Calculated properties

According to DFT-r2SCAN, TaNbMo2 in Pmmm (-3% biaxial strain in the (010) plane) (remark: without LO-TO splitting) has a highest Γ-point phonon frequency of 272 cm-1. At the DFT-r2SCAN level, the Ag-Cu compound AgCu5 in P2/m, monoclinic (remark: without LO-TO splitting) shows a highest Γ-point phonon frequency of 255 cm-1. At the DFT-PBEsol level, SrCdYTaO6 in F-43m, cubic (remark: without LO-TO splitting) shows a highest Γ-point phonon frequency of 886 cm-1. At the PET-OMAD-S (machine-learned potential) level, PbCdSn2Te4 (lead cadmium tin telluride) in P2/m, monoclinic (remark: without LO-TO splitting) shows a highest Γ-point phonon frequency of 119 cm-1. According to SevenNet-l3i5 (machine-learned potential), CrCo2Se4 (chromium cobalt selenide) in C2/m, monoclinic (remark: without LO-TO splitting) has a highest Γ-point phonon frequency of 260 cm-1. At the MACE-MPA-0 (machine-learned potential) level, Hg5S2SeTe2 in C2/m, monoclinic (remark: without LO-TO splitting) shows a highest Γ-point phonon frequency of 204 cm-1. According to PET-MAD-S 1.6 (machine-learned potential), TlAsP2S6 in P2_1, monoclinic (remark: without LO-TO splitting) has a highest Γ-point phonon frequency of 646 cm-1. At the r²SCAN+D3(BJ) level, C20H14F4O4 in P-1, triclinic (at 0.5 GPa) (remark: without LO-TO splitting) shows a highest Γ-point phonon frequency of 3252 cm-1. At the DFT-PBEsol level, MoCo2Al3 in P4/mmm (remark: without LO-TO splitting) shows a highest Γ-point phonon frequency of 393 cm-1. According to DFT-PBEsol, Ga4AlBP6 in P3m1 (remark: without LO-TO splitting) has a highest Γ-point phonon frequency of 716 cm-1. At the PET-MAD-S 1.6 (machine-learned potential) level, AlGa4PAs4 in R3m (remark: without LO-TO splitting) shows a highest Γ-point phonon frequency of 380 cm-1. According to SevenNet-0 (machine-learned potential), MoTi2NbN4 (molybdenum titanium niobium nitride) in R3m, rhombohedral (remark: without LO-TO splitting) has a highest Γ-point phonon frequency of 641 cm-1.